Calculated properties

* monoclinic C12H10CrO6 (P21): r2SCAN+rVV10 formation energy from the elements -0.4 eV per atom
* orthorhombic Mg5 Pt1 Rh2 (Pbam): r2SCAN Mg–Pt nearest-neighbor distance 2.61 Å, Mg–Rh nearest-neighbor distance 2.71 Å
* monoclinic Ce2 Mn1 O2 S2 (C2/m): r2SCAN hole mass along an axis tilted 19° from [101] 20 m₀
* Y2Co3Ga4 (Fmmm): r2SCAN Co–Ga nearest-neighbor distance 2.43 Å, Y–Co nearest-neighbor distance 3.01 Å
* tetragonal Li1 O2 Rb5 Te1 (P4/mmm): r2SCAN+rVV10 m* of holes parallel to the (001) plane 1.7 m₀
* tetragonal Al1 Y8 (I4/mmm): r2SCAN Y 4d orbital occupancy per atom 2.0, occupied Y 4d band centre relative to EF -0.98 eV, Al 3p orbital occupancy per atom 2.5, occupied Al 3p band centre relative to EF -1.51 eV
* monoclinic Ag3 Au4 Ga2 (C2/m): r2SCAN Au–Ga nearest-neighbor distance 2.56 Å, shortest Ag–Ag distance 2.81 Å
* monoclinic Ca4 Ga1 Nb1 O8 (P21/c): r2SCAN Nb NQCC (absolute value) 25.4 MHz, maximum niobium nuclear quadrupole resonance (NQR) frequency 3.98 MHz
* triclinic Nb2 Pd1 Ta7 (P-1): r2SCAN volume 18 Å^3/atom
* pyrochlore Hg2Ni2SF6: r2SCAN+U net magnetic moment μ 0.0 μB per atom
* Cs2AcNpSe4 (P2/m): r2SCAN+rVV10 volume 36 Å^3/atom
* Ba2CaSnS4 (P2/m): r2SCAN+rVV10 shifted to the HSE06 gap static index of refraction (electronic only) 2.46, electronic part of the relative permittivity (εel) 6.07, refractive index at 589 nm 2.66, Δn(λ → ∞) 0.043, Δn(589 nm) 0.044, lowest photon energy with direct absorption coefficient α_dir ≥ 1 μm⁻¹ 2.71 eV
* monoclinic Br3 C1 Th2 (C2/m): r2SCAN+rVV10 electron DOS effective mass 2.2 m₀, conduction-band effective DOS at 300 K 8.2e+19 cm^-3, CB1–CB2 separation 0.35 eV, effective mass of holes 1.7 m₀, valence band DOS mass 6.1 m₀, NV (300 K) 3.8e+20 cm^-3
* orthorhombic Cu2 Se3 Si1 (Imm2): r2SCAN interband contribution to ε2 at 0.5 eV 2.7, interband contribution to ε2 at 0.75 eV 3.7, interband contribution to ε2 at 1 eV 5.5, interband contribution to ε2 at 1.25 eV 4.4, interband contribution to ε2 at 1.5 eV 3.2, interband contribution to ε2 at 2 eV 2.4
* La2CuIn (P4/mmm): r2SCAN La-5d N(EF) per eV per La atom 1.05, La-4f N(EF) per eV per La atom 0.10, Cu-3d N(EF) per eV per Cu atom 0.14, In-5s N(EF) per eV per In atom 0.047, In-5p N(EF) per eV per In atom 0.41
* ZnAl2B28 (P1): r2SCAN shortest B–B distance 1.72 Å, Al–B nearest-neighbor distance 2.05 Å, Zn–B nearest-neighbor distance 2.17 Å